| formula | symmetry | system | functional | remark | result |
|---|---|---|---|---|---|
| PdNb2S6 (palladium niobium sulfide) | C2/m, no. 12 | Cl dopant on a S site (site 1 of 3), x_Cl = 16.7% | HSE06+D3(BJ) | - | density of states within about 0.4 eV of the Fermi level 0.237 states/eV per atom |
| Rh2Ga2Ge (rhodium gallium germanide) | P-3m1, no. 164 | (10-10) slab, 7.2-Å-thick slab | DFT-HSE06 | - | computed band gap 0.00 eV |
| TiMo3Se8 (titanium molybdenum selenide) | P-6m2, no. 187 | neutral native Ti interstitial, supercell of 36 atoms | rVV10 | doubtful: the cells may differ in a second way, such as a distortion that only some of them made, so their differences needn't come from the stated change | density of states within about 0.4 eV of the Fermi level 0.414 states/eV per atom |
| Sc4AsSbBi2 | P2/m, no. 10 | neutral Sc vacancy (next to 2 As, 3 Bi and 1 Sb), relative to the pure elements, supercell of 32 atoms | DFT-HSE06 | doubtful: it includes the strain energy of another functional's geometry | formation energy 3.81 eV |
| Ca2Ga3Al | Cm | - | DFT (LDA) | doubtful: it includes the strain energy of another functional's geometry | formation energy -0.52 eV per atom |
| Ga5AlP5Sb | Pmm2, no. 25 | neutral Ga vacancy (site 2 of 5), supercell of 24 atoms | DFT (LDA) | doubtful | net spin moment of the cell 0.001 μB; largest spin moment on one atom 0.000 μB |
| Cu2ZnSiSSe3 | P1 | neutral Cu-on-Se antisite (site 2 of 2), 40-atom cell, from the pure elements | r2SCAN-L | doubtful: it includes the strain energy of another functional's geometry | formation energy 3.02 eV |
| Sr-Ag-Zn compound SrAg6Zn6 | C2/m, no. 12 | neutral Ag vacancy (site 1 of 3), relative to the pure elements, supercell of 26 atoms | DFT-r2SCAN | - | formation energy 0.77 eV |
| V-Ni-Ga compound VNiGa | P63/mmc, no. 194 | neutral Ga-on-Ni antisite, relative to the pure elements, supercell of 36 atoms | DFT-r2SCAN | doubtful | formation energy 0.71 eV |
| NiAs-type titanium monoselenide | P63/mmc, no. 194 | Ge dopant on a Ti site, substituted fraction x = 1/18 | DFT-r2SCAN | - | density of states within about 0.4 eV of the Fermi level 0.734 states/eV per atom |
| Sr-Pd-Au compound Sr2Pd5Au5 | Pmmm, no. 47 | - | r2SCAN+SOC | - | density of states within about 0.4 eV of the Fermi level 0.436 states/eV per atom |
| Mg2HgZnS4 (magnesium mercury zinc sulfide) | I-42m, no. 121 | Sb dopant on a Zn site, substituted fraction x = 1/5 | HLE16 | doubtful | net spin moment of the cell 0.993 μB |